Computed values

[SevenNet-0+D3(BJ) (machine-learned potential)] Ag4Au2TaNbS8 (P-4m2), -2% biaxial strain in the (001) plane: total energy per atom referenced to zero strain = 3.092 meV per atom, avg. in-plane stress (+ = tension) = -0.965 GPa
[AM05] ordered Sc₀.₅Al₀.₅N (No. 59), -1.5% uniaxial strain parallel to [100]: total energy per atom referenced to zero strain = 3.290 meV per atom, tension-positive uniaxial stress = -7.321 GPa
[PBEsol] InB₃N₄ (No. 8), (001) biaxial strain, ε∥ = +1%, ε⊥ = 0: total energy per atom referenced to zero strain = 3.521 meV per atom, avg. in-plane stress (+ = tension) = 6.915 GPa
[SevenNet-l3i5 (machine-learned potential)] ordered YSc₀.₅In₀.₅N₂ (No. 65), -3% strain along [010], no Poisson relaxation: total energy per atom referenced to zero strain = 11.08 meV per atom, tension-positive uniaxial stress = -9.254 GPa
[WC] TcRbF₆ (No. 225), +1% (110) biaxial strain: total energy per atom referenced to zero strain = 0.412 meV per atom, avg. in-plane stress (+ = tension) = 0.176 GPa
[LDA] MgCd2HgS4 (Pm), -1.2% uniaxial strain along [001]: total energy per atom referenced to zero strain = 0.418 meV per atom, tension-positive uniaxial stress = -0.565 GPa
[PBEsol+D3(BJ)] 4H-carborundum, -1.2% (0001) biaxial strain: total energy per atom referenced to zero strain = 6.369 meV per atom, avg. in-plane stress (+ = tension) = -7.750 GPa
[PBEsol] wurtzite BeO (P63mc), +2% biaxial strain in the (10-10) plane, other dimensions held: total energy per atom referenced to zero strain = 8.522 meV per atom, avg. in-plane stress (+ = tension) = 10.02 GPa